Calculated properties

[RPBE//rev-vdW-DF2] ring-opening step cyclo[CCCH(O)CHCHCH]* -> CHCHCHCCCHO* on the Rh(211) surface: activation energy (Ea) relative to the adsorbed reactant state = 0.77 eV
[optB88-vdW//rev-vdW-DF2] CH₃I* -> CH₃* + I* on δ-Ni₂Si(100) with Ni termination, in the b < a < c setting (remark: the same calculation in rev-vdW-DF2 missed its lab check): activation energy (Ea) relative to the adsorbed reactant state = 0.48 eV, ETS relative to the gas-phase reactant = -0.63 eV
[RPBE//rev-vdW-DF2] reaction Ru(C2H5)Cp(CO)2* → Ru(C2H4)Cp(CO)2* + H* on Ru(0001) precovered with 3.1 C2H5 per nm², in-plane cell area 1.59 nm² (remark: the barrier may be too high, as the path starts above the reactants' lowest state; the reactant is unbound in this method, so this means little): activation energy (Ea) relative to the adsorbed reactant state = 1.40 eV
[RPBE//rev-vdW-DF2] the reaction CH3NH* → CH2NH* + H* on Si-terminated Mo5Si3(110): activation energy (Ea) relative to the adsorbed reactant state = 1.77 eV
[optB88-vdW//rev-vdW-DF2] decomposition of surface-bound SiHF to surface-bound SiF and hydrogen adatom on Ir(111) (remark: the same calculation in rev-vdW-DF2 missed its lab check; the saddle is mainly another motion than the bond's breaking): activation energy (Ea) relative to the adsorbed reactant state = 0.08 eV
[optB88-vdW//rev-vdW-DF2] the reaction Ti(CH3)(Cp)* → Ti(Cp)* + CH3* on Si-terminated C49-TiSi2(021) (axes a < c < b) (remark: the same calculation in rev-vdW-DF2 missed its lab check): activation energy (Ea) relative to the adsorbed reactant state = 0.32 eV
[r2SCAN+rVV10//rev-vdW-DF2] reaction Mo(cyclo[CCHCHCHCH])(Cp)* → Mo(Cp)* + cyclo[CCHCHCHCH]* on Mo(111) (remark: the same calculation in rev-vdW-DF2 missed its lab check): activation energy (Ea) relative to the adsorbed reactant state = 0.75 eV
[RPBE//rev-vdW-DF2] the reaction SiBrI2* → SiI2* + Br* on Si-terminated tetragonal WSi2(112) (remark: the saddle has no imaginary mode on a rigid slab): activation energy (Ea) relative to the adsorbed reactant state = 0.10 eV
[RPBE//rev-vdW-DF2] Ni(NO)* dissociation to Ni* + NO* over Si-terminated NiSi₂(111): activation energy (Ea) relative to the adsorbed reactant state = 0.79 eV
[optB88-vdW//rev-vdW-DF2] reaction Si(CH3)(OC(CH3)(CHC(CH3)(O)))* → acac* + SiCH3* on Cu(111), acac: acetylacetonate (remark: the same calculation in rev-vdW-DF2 missed its lab check): activation energy (Ea) relative to the adsorbed reactant state = 0.76 eV
[optB88-vdW//rev-vdW-DF2] SiHOH(a) → OH(a) + SiH(a) on the tungsten (110) surface (remark: the same calculation in rev-vdW-DF2 missed its lab check): activation energy (Ea) relative to the adsorbed reactant state = 0.66 eV
[RPBE//rev-vdW-DF2] dissociation of adsorbed Al(CH₃)₂Cl into Al(CH₃)₂* and Cl* on Al-terminated Al₃Ti(110) (remark: an adsorbate has partly split; only an estimate, as no saddle converged; the top lies below the separated reactants or products): activation energy (Ea) relative to the adsorbed reactant state = -0.07 eV
[optB88-vdW//rev-vdW-DF2] the reaction Mo(NH)F2* → MoNF2* + H* on Mo/N-terminated β-Mo2N(001) (remark: the same calculation in rev-vdW-DF2 missed its lab check; the barrier may be too low, as DFT didn't follow the whole path): activation energy (Ea) relative to the adsorbed reactant state = 1.14 eV
[rev-vdW-DF2] elementary step *PH → *H + *P on the Si-terminated tetragonal MoSi₂(112) surface (remark: this method missed its lab check; the surface itself rearranges; the barrier may be too low, as DFT didn't follow the whole path): activation energy (Ea) relative to the adsorbed reactant state = 0.16 eV
[RPBE//rev-vdW-DF2] the reaction AlH(CH3)Cl* → Al(CH3)Cl* + H* on Al-terminated RuAl(100): activation energy (Ea) relative to the adsorbed reactant state = 0.94 eV, ETS relative to the gas-phase reactant = -0.67 eV
[optB88-vdW//rev-vdW-DF2] reaction TiCpCl3* → Ti(cyclo[CCHCHCHCH])Cl3* + H* on Al-terminated γ-TiAl(110) (remark: the same calculation in rev-vdW-DF2 missed its lab check): activation energy (Ea) relative to the adsorbed reactant state = 1.19 eV, ETS relative to the gas-phase reactant = 0.11 eV